DFT results

Q: What does r2SCAN+rVV10 give for a bilayer of MoSSe (S-Mo-Se from the bottom) on MoSSe (Se-Mo-S from the bottom) with its upper layer shifted 5/12 of the cell's long diagonal from AbA AbA stacking (at +4% biaxial strain, sites lettered from the bottom, anions in capitals, AbA BcB is at 1/3) (remark: not checked against measurements)?
A: The stacking energy relative to AbA BcB is 10.39 meV per unit cell, the spacing of the atomic planes bounding the van der Waals gap is 3.069 Å and the electrostatic potential difference (vacuum above minus vacuum below) is -48.5 mV.

Task: estimate the r2SCAN+rVV10 result for a bilayer of WSSe (Se-W-S from the bottom) on WSSe (S-W-Se from the bottom) in AbA AbA stacking (at -4% biaxial strain, sites lettered from the bottom, anions in capitals) (remark: not checked against measurements).
Answer: stacking energy relative to AbA BcB 54.55 meV per unit cell and spacing of the atomic planes bounding the van der Waals gap 3.869 Å